Calculated properties

Within r2SCAN, CdGa4As4S (R3m) (remark: signs depend on the cell's orientation) is found to have an electronic part of the linear electro-optic coefficient r33 of -3.99 pm/V, an electronic part of the linear electro-optic coefficient r22 of 3.07 pm/V, an electronic part of the linear electro-optic coefficient r51 of 2.09 pm/V and an electronic part of the linear electro-optic coefficient r13 of 1.96 pm/V.
Within r2SCAN, strontium vanadate fluorapatite (Sr5V3O12F) is found to have a constant-volume specific heat (Cv, 298 K) of 0.508 J/g·K.
Within r2SCAN, the Ca-Pt-Zn compound Ca4PtZn3 (Pmm2) is found to have an energy below which phonons contribute half of the electrical resistivity at 77 K of 9.7 meV.
Holes in Bi2OSe2 (Cmc2_1) was studied in r²SCAN with spin–orbit coupling (remark: The undoped crystal's own electrons and holes change the coefficient by 10 μV/K or more up to 10¹⁸ per cm³ at 600 K and up to 10¹⁹ at 900 K, and the second set's often at heavier doping and lower temperature too. Those values, of which some even have their sign reversed, hang on the gap, and on giving electrons and holes the same relaxation time. r2SCAN usually makes a gap too narrow. HSE06 gives these bands a gap of 0.79 eV), where its S (900 K, doping 1e+18 cm⁻³) equals -15 uV/K, its S (900 K, doping 1e+19 cm⁻³) equals 421 uV/K, its S (900 K, doping 1e+20 cm⁻³) equals 281 uV/K and its S (900 K, doping 1e+21 cm⁻³) equals 130 uV/K.